Calculations on gaseous WH2Cl⁻ (quintet, anion of: chlorodihydridotungsten) with ωB97M-V//ωB97X-D3(BJ) yield a triplet–quintet electronic energy gap, E(triplet) − E(quintet) of 0.49 eV.
With PBE0-D3(BJ)//ωB97X-D3(BJ), we obtain for gaseous NbH2⁻ (quintet, anion of: niobium dihydride) (remark: the triplet is spin-contaminated, so the true gap may differ much) a triplet–quintet electronic energy gap, E(triplet) − E(quintet) of 0.46 eV.
With ωB97M-V//ωB97X-D3(BJ), we obtain for gaseous MoF(OH) (name: fluoro(hydroxo)molybdenum) a triplet–quintet electronic energy gap, E(triplet) − E(quintet) of 0.53 eV.
Calculations on gaseous MoCl2(OMe)⁻ (quintet, anion of: dichloro(methoxo)molybdenum) with ωB97M-V//ωB97X-D3(BJ) yield a triplet–quintet electronic energy gap, E(triplet) − E(quintet) of 0.47 eV.
Calculations on gaseous NbH2⁺ (quintet, rearranged, cation of: niobium dihydride) with r2SCAN-D4//ωB97X-D3(BJ) yield a triplet–quintet electronic energy gap, E(triplet) − E(quintet) of 0.56 eV.
Calculations on gaseous MoCl2(PMe3)2 (name: dichlorobis(trimethylphosphine)molybdenum) with r2SCAN-D4//ωB97X-D3(BJ) (remark: a ground state's spin is unsure) yield a triplet–quintet electronic energy gap, E(triplet) − E(quintet) of -0.08 eV.
With ωB97M-V//ωB97X-D3(BJ), we obtain for gaseous MnCp(OH)⁺ (quintet, cation of: (cyclopentadienyl)(hydroxo)manganese) a triplet–quintet electronic energy gap, E(triplet) − E(quintet) of 0.50 eV.
Calculations on gaseous CoCl2(NHMe2)⁺ (quintet, cation of: dichloro(dimethylamine)cobalt) with PBE0-D3(BJ)//ωB97X-D3(BJ) yield a triplet–quintet electronic energy gap, E(triplet) − E(quintet) of 0.36 eV.